DFT results

| compound | symmetry | system | functional | remark | result | expt. |
|---|---|---|---|---|---|---|
| YbPtGe | Pnma | - | r2SCAN | - | enthalpy of formation -1.10 eV atom⁻¹ | - |
| Cu3Ga3SiSe8 | P-4 | Mn_Cu (site 2 of 2), 1 in 6 | HISS | doubtful: the moment doesn't fit the electron count, so bands are partly filled on this k-mesh | calculated maximum gap around the Fermi energy 2.205 eV; calculated HOMO-LUMO gap 0.000 eV; net spin magnetic moment per cell 4.5 μ_B; highest spin magnetic moment among all atomic sites 4.459 μ_B | - |
| NbNi2Zn3 | P4/mmm | - | r2SCAN | - | mean density of states in a window of roughly ±0.4 eV centred on E_F 0.513 states/eV per atom | - |
| AuCu2In4 | C2/m | - | PBEsol | - | enthalpy of formation -0.07 eV atom⁻¹ | - |
| Ga2Te5 | I4/m | Hf_Ga, 1 in 8 | LDA | doubtful: it includes the strain energy of another functional's geometry | substitutional energy 0.29 eV | - |
| Pt3Pd3Zn | P63/m | neutral V_Pt, 28-atom cell | HISS | - | mean density of states in a window of roughly ±0.4 eV centred on E_F 0.771 states/eV per atom | - |
| (001) W2Cr surface | I4/mmm | 13.7 Å film | PBEsol | - | surface energy γ 4.27 J m-2 | - |
| Rh3ReAs4 | Pm | - | HSE06 | - | mean density of states in a window of roughly ±0.4 eV centred on E_F 0.351 states/eV per atom | - |
| PtAu4Ag | Cmc21 | neutral V_Ag, 36-atom cell | r2SCAN | - | mean radial displacement of the defect's first coordination shell (positive outward) -0.048 angstrom; largest atomic shift in the host crystal 0.140 angstrom | - |
| LiNd2O3H | Immm | (010) surface, 3.6 Å film | PBEsol | - | CBM depth below vacuum 2.72 eV | - |
| HfWO4 | P4/nmm | - | LDA | - | volume per atom 10.0 Å³/atom | - |
| (110) β-Ni2P2O7 surface | - | 9.9 Å film | BEEF-vdW | not the ground state | CBM depth below vacuum 6.24 eV | - |
| palmierite-type Sr3V2O8 | - | Ir_Sr (10-fold site), 1 in 6 | r2SCAN+D3(BJ) | - | substitutional energy 10.82 eV | - |
| ordered Sn0.5Ge0.5In2Se4 | R3m | neutral V_Se (next to 1 Ge, 2 In and 1 Sn), 28-atom cell, from the pure elements | LDA | doubtful: it includes the strain energy of another functional's geometry | formation enthalpy 1.15 eV | - |
| Sc2TiMnSi2 | P-4m2 | (001) surface, 14.1 Å film | MS0 | doubtful: it includes the strain energy of another functional's geometry | surface energy γ 1.11 J m-2 | - |
| SrV3O8 | C2/m | (110) surface, 4.7 Å film | HISS | - | calculated E_g 4.13 eV | - |
| TaIrSi | Pnma | Mn substituting for Ta, 1 in 8 | PBEsol+DMFT | - | maximum PM-phase persistent d-shell moment 3.100 μ_B; largest unscreened (instantaneous) d-shell local moment 3.361 μ_B | - |
| CsAlH2 | Cmcm | - | PBEsol | - | volume per atom 22.9 Å³/atom | - |
| Co2Pt2Cu3 | C2/m | - | PET-OMat-S (machine-learned potential) | - | volume per atom 12.9 Å³/atom | - |
| Co3Sn2Se2 | R-3m | Ga substituting for Sn (8-fold site), 1 in 8 | PBEsol | doubtful | net spin magnetic moment per cell 2.341 μ_B | - |
| (10-10) Ca4Zn3Sn surface | R-3m | 6.0 Å film | r2SCAN | - | surface energy γ 0.75 J m-2 | - |
| ordered Mg0.5Zn0.5O | P2/m | N_O (next to 4 Mg and 2 Zn), 1 in 16 | r2SCAN | - | calculated maximum gap around the Fermi energy 2.165 eV; calculated HOMO-LUMO gap 0.000 eV | Mg0.5Zn0.5O (alloy): band gap 4.5 eV (film) |
| (001) SrLaCo surface | Cmcm | 9.8 Å film | r2SCAN | - | mean density of states in a window of roughly ±0.2 eV centred on E_F 0.899 states/eV per atom | - |
| ordered Ba0.75Ca0.25Te | Cmmm | - | r2SCAN | - | unit-cell parameter a 9.768 angstrom; unit-cell parameter b 13.81 angstrom; cell length c 4.882 angstrom | - |
| Ti2VMo2 | - | film, in (0001) orientation,, about 14 Å thick (on the ordered crystal's own axes), with Nb for the outermost Ti | HSE06 | - | calculated E_g 0.00 eV | - |
| CrPt6Au | P4/mmm | Zn_Pt (next to 4 Au and 8 Pt), 1 in 24 | PBEsol | - | mean density of states in a window of roughly ±0.4 eV centred on E_F 1.015 states/eV per atom; spin polarization ratio near the Fermi energy 31.34 %; net spin magnetic moment per cell 7.854 μ_B; highest spin magnetic moment among all atomic sites 2.181 μ_B | - |
| Hf3RhPd2Al3 | - | film, in (10-10) orientation,, about 12 Å thick (on the ordered crystal's own axes) | PBEsol | - | work function Φ 4.03 eV | - |
| HRhS2 | Pmn21 | ultrathin sheet, 3 layers | TM | - | electron effective mass m* 0.25 m₀ | - |
| Li2TlAsS4 | I-42m | - | SevenNet-0 (machine-learned potential) | doubtful: it relaxed to a cell whose proportions differ from the given one's by over 8% | VRH shear modulus G 7.85 GPa; isotropic Young's modulus in the Voigt–Reuss–Hill (VRH) scheme 21.08 GPa; C11 42.62 GPa; C12 20.66 GPa; C13 18.52 GPa; C33 20.01 GPa | - |
| (11-20) KLi2LuSb2 surface | P-3m1 | 9.2 Å film | HSE06 | - | mean nearest-neighbour distance 2.869 angstrom; slab thickness between the outermost nuclei 7.681 angstrom; minimum nearest-neighbour distance 2.672 angstrom | - |
| (010) YNbN2 surface | Pnma | 4.9 Å film | PBEsol | - | surface energy γ 2.29 J m-2 | - |
| Mg3RuZn8 | P3m1 | Cd_Mg (next to 1 Mg, 3 Ru and 12 Zn), 1 in 9 | HSE06 | - | mean density of states in a window of roughly ±0.4 eV centred on E_F 0.204 states/eV per atom | - |